Y2V2O7 in Fd-3m, bands: r2scan, kelvin: 600
functional: r2SCAN+DMFT on the frontier bands at 600 K
instantaneous local moment along one axis by DMFT on the frontier bands: 1 μB

SrCaV2O6 in Pmc21, bands: r2scan, kelvin: 600
functional: r2SCAN+DMFT on the frontier bands at 600 K
instantaneous local moment along one axis by DMFT on the frontier bands: 1.01 μB

Mo2Fe3CsO11 in P321, #150, bands: r2scan, kelvin: 600
functional: r2SCAN+DMFT on the frontier bands at 600 K
instantaneous local moment along one axis by DMFT on the frontier bands: 4.93 μB

VO2 in P4_2/m, #84, bands: r2scan, kelvin: 600
functional: r2SCAN+DMFT on the frontier bands at 600 K
instantaneous local moment along one axis by DMFT on the frontier bands: 1 μB

RuGd2O5 in Pnma, #62, bands: pbesol, kelvin: 600
functional: PBEsol+DMFT on the frontier bands at 600 K
instantaneous local moment along one axis by DMFT on the frontier bands: 2.16 μB